DFT results

* a single Ga adatom on Si(100)-(2×1), with one H on each dimer atom: r2SCAN+rVV10 distance to the nearest H atom (at the easiest hop's saddle) 2.63 Å, height above the clean surface's outermost atom (at the easiest hop's saddle) -1.10 Å, Bader charge (at the easiest hop's saddle) 0.31 e, magnitude of its Hirshfeld spin moment (at the easiest hop's saddle) 0.26 μB